Simulation summary

r²SCAN+rVV10 predicts that defect chalcopyrite CdGa2Te4 [I-4] has a closest Ga–Te contact distance of 2.63 Å and a closest Cd–Te contact distance of 2.82 Å.
r²SCAN predicts that double perovskite Ba2LuRuO6 has a closest Ru–O contact distance of 1.96 Å, a closest Lu–O contact distance of 2.18 Å and a closest Ba–O contact distance of 2.93 Å.
r²SCAN gives tetragonal BaPr2CuO5 [P4/mbm] a closest Cu–O contact distance of 1.93 Å, a closest Pr–O contact distance of 2.37 Å and a closest Ba–O contact distance of 2.92 Å.
r²SCAN gives tetragonal uranium nitride chloride [P4/nmm] a closest U–N contact distance of 2.29 Å and a closest U–Cl contact distance of 3.15 Å.
r²SCAN gives ZnSiAsP [I212121] a closest Si–P contact distance of 2.27 Å, a closest Si–As contact distance of 2.35 Å and a closest Zn–P contact distance of 2.38 Å.
r²SCAN predicts that Ba3Ta6Si4O26 [P-62m] has a closest Si–O contact distance of 1.60 Å, a closest Ta–O contact distance of 1.93 Å and a closest Ba–O contact distance of 2.86 Å.
r²SCAN+rVV10 predicts that Ba2LaAg5Se6 [C2/m] has a closest Ag–Se contact distance of 2.53 Å, a closest La–Se contact distance of 2.99 Å and a closest Ba–Se contact distance of 3.29 Å.
r²SCAN+U gives Bi12NiO20 [C2] a closest Ni–O contact distance of 1.80 Å and a closest Bi–O contact distance of 2.07 Å.